formula & space group & system & method & remark & result \\
\hline
PF3* on the Mo/N-terminated β-Mo2N(001) surface & - & - & rev-vdW-DF2 & this method missed its lab check on binding energies; some starts fell apart, so it may be short-lived & harmonic free energy of adsorption at 10 Pa (200 °C) -0.24 eV; harmonic free energy of adsorption at 10 Pa (300 °C) 0.01 eV; harmonic free energy of adsorption at 10 Pa (400 °C) 0.26 eV \\
the gas-phase reaction W(CO)5(thf) → W(CO)4(thf) + CO & - & thf: tetrahydrofuran & a collision-limit estimate on ωB97M(2)//PBE0-D3(BJ) & not checked against measurements & log10 of an upper bound on the high-pressure rate constant in s⁻¹ (200 °C) 0.3; log10 of an upper bound on the high-pressure rate constant in s⁻¹ (300 °C) 3.3; log10 of an upper bound on the high-pressure rate constant in s⁻¹ (400 °C) 5.5 \\
electron-impact dissociative attachment of WSCl4 gas forming WSCl3 and Cl⁻ & - & - & r2SCAN-D4//ωB97X-D3(BJ) & not checked against measurements & thermochemical threshold energy at 0 K -0.45 eV \\
a-SiO2 with a surface OH coverage of 4.1 per nm² & - & reaction O-H* + HfCp(NMe2)3 → O-Hf(C5H5)(NMe2)2* + HNMe2 (HfCp(NMe2)3 = (cyclopentadienyl)tris(dimethylamido)hafnium) at a full inhibitor layer of 1,3-dimethylimidazol-2-ylidene (bound by IMe + H* → C5H9N2*; 0.7 per nm²), 1.45 nm² cell & r2SCAN+rVV10 & not checked against measurements; one patch of a glass that a learned potential made; the separated products may be too high; the slab has a lower form & reaction energy (from the separated reactants to the separated products) -1.67 eV \\
reaction Ru(CH2CHCHCH2)(PhEt)* → Ru(CH2CHCHCH2)* + PhEt* on Ru(10-15) & - & PhEt: ethylbenzene & rev-vdW-DF2 & this method missed its lab check; the path may rise further; only an estimate, as no saddle converged & activation barrier from the adsorbed reactant 0.11 eV; energy of the transition state relative to the gas-phase reactant -4.41 eV \\
CuAu-I Ga0.5Al0.5As & - & Gd_{Al} defect, an ordered alloy & DD-RSH-CAM & - & distance from the Gd atom to its nearest neighbour, As (charge 0) 2.73 Å; displacement of the Gd atom from the lattice site (charge 0) 0.04 Å \\
hydrogen-passivated Si0.5Ge0.5(100)-2×1 surface with a single H bonded to every dimer atom & - & etch step (*Ge)(*Si)Si(OH)2 + H2O(g) → (*Si)Si(OH)3 + *GeH (H2O breaking the Si-Ge back bond; once the site has reacted with 1 H2O), at the Si that starts bonded to O at 1.64, O at 1.65, Si at 2.36 and Ge at 2.40 Å, whose 2.40 Å bond breaks, 1.22 nm² cell & r2SCAN+rVV10 & one random arrangement of the alloy & change in the cell's outward dipole (at the transition state, from the surface before the step) -0.05 e Å; Hirshfeld charge of the reacting Ge atom (at the transition state) -0.09 e; Hirshfeld charge of the reacting Si atom (at the transition state) 0.38 e; Hirshfeld charge of the reacting O atom (at the transition state) -0.12 e; Hirshfeld charge of the reacting H atom (at the transition state) 0.14 e; change in the cell's outward dipole (with the products adsorbed, from the surface before the step) -0.12 e Å \\
tetragonal WSi2 & I4/mmm & free-standing (001) nanofilm (thickness 0.78 nm), 6 atomic layers, both faces Si-terminated and cut 1.29 Å above the next W layer & r2SCAN & not checked against measurements & excess energy over the bulk crystal (0 K) 0.561 eV/atom; excess energy per nominal surface area (0 K) 2.61 J/m² \\